First-principles data

an N vacancy near the interface of SiO2 on Si3N4 (1.1 Å into the amorphous SiO2 from interface 1) was studied in TASK (remark: one site in one model; the defect moves or rebonds away from this site; its rebonding leaves an atom further out short of a bond; the same calculation in HSE06 missed its lab check), where its Fermi level above the amorphous Si3N4 VBM at which charge states +1 and 0 have equal formation energy equals 1.49 eV and its Fermi level above the amorphous Si3N4 VBM at which charge states 0 and -1 have equal formation energy equals 2.76 eV.